Formula	Symmetry	Method	Result
Y5Zn2Te2	Cmcm	r2SCAN+rVV10	mean Bader charge on yttrium atoms 1.34 e; mean Bader charge on zinc atoms -1.67 e; mean Bader charge on tellurium atoms -1.69 e
tetragonal CrTaP	P4/nmm	r2SCAN	bare intraband plasma frequency ħω_p 3.17 eV; lowest bare plasma energy over all polarisations 2.59 eV; lowest plasmon energy ħω_pl 22.15 eV; solar absorptance at zero transmittance 40 %; daylight transmission at 10 nm thickness 14 %; energy width ΔE of the hyperbolic window 0.00 eV